regular Ge-Ge bond + 2 H, GeO2/Ge(001) interface, model 2, Ge side of interface 1, d = 0.0 Å by HISS (remark: one site in one model; the defect moves or rebonds away from this site; not checked against measurements) → passivation energy gain relative to 2 free H atoms (positive = bound), for charge 0 both with and without the added atoms 4.75 eV, energy gained on binding 2 isolated hydrogen atoms, Fermi level at mid-gap of Ge 4.75 eV, energy released on binding 2 free H atoms, E_F = E_CBM of Ge 4.75 eV
N dangling bond plus added H (two Si back-bonds) near the Si3N4/Al0.25Ga0.75N polar-face interfaces, Si3N4/Al0.25Ga0.75N interface #2 (N-polar, (000-1)), 2.6 Å on the amorphous Si3N4 side by hybrid DFT (HSE06) (remark: one site in one model; shallow levels aren't counted; a lower structure may be missing; a form with H as a separate proton is probably lower) → q (E_VBM ≤ E_F ≤ E_CBM, Al0.25Ga0.75N) 0.00 e
vacuum-separated Hf0.5Zr0.5O2 (010) slab containing 2 cation planes and constructed from the non-centrosymmetric orthorhombic structure (space group Pca2_1), polar axis along c, alternating Hf and Zr planes, clean surfaces by one-shot HSE06 on r2SCAN+rVV10 orbitals and geometries (remark: not checked against measurements; it may have no barrier to the lower form; only metastable; the k-mesh can miss a band edge) → bulk-referenced electron affinity (average of the two surfaces) 2.23 eV
m-ZrO2, Li_Zr center, charge -2, spin 1/2, about C1 symmetry, nucleus: O with 2 Zr at 1.96 to 1.99 Å and 1 Li at 2.15 Å, 2.82 Å from the atom with the most spin by r2SCAN on HSE06 geometries (remark: this charge is never the stable one; in a test radical the isotropic part was over 25% off the all-electron value) → isotropic ¹⁷O hyperfine constant A_iso -5.21 MHz, A_dip(¹⁷O) (A∥ = A_iso + 2A_dip) -5.17 MHz
amorphous In-Ga-Zn oxide (In:Ga:Zn = 2:1:3), Zn atom (bonded to 4 O at 1.97 to 2.01 Å), defect-free, quenched sample 6 by DFT (r2SCAN) (remark: such values missed their lab check; a learned potential made the glass) → ⁶⁷Zn quadrupole coupling C_Q (eQV_zz/h) 43.9 MHz, quadrupolar asymmetry parameter η_Q 0.06
Ru-site Pt in amorphous Ru50Zr50, averaged over sites by RPBE on r2SCAN geometries (remark: not checked against measurements; a learned potential made the glass; sites were chosen for an easy hop of the host's atom) → energy gained on bringing a Ru vacancy from far away to a neighbouring site 0.05 eV, jump barrier into an adjacent ruthenium vacancy 0.90 eV
bulk CdTe (F-43m) in which 1.56% of the cadmium sites are occupied by aluminum (impurity density 2.3×10²⁰ cm⁻³), without spin-orbit coupling, r2SCAN+rVV10 cell size and shape kept as before doping, periodically spaced neutral dopants by DFT (r2SCAN) (remark: not checked against measurements) → Fermi energy above the conduction band edge for jellium doping of the pure host to the same electron density 0.779 eV
subsurface P migration toward the (111) surface of Pd, 1.7 P atoms/nm², from the lowest-energy site at a depth of 2.15–4.3 Å to the lowest-energy site within 2.15 Å below the surface by r2SCAN+rVV10 + harmonic transition-state theory on rescaled rev-vdW-DF2 geometries and vibrations (remark: not checked against measurements) → log10 k (k in s⁻¹) at 200 °C -12.7, log10 k (k in s⁻¹) at 300 °C -8.3, log10 k (k in s⁻¹) at 400 °C -5.1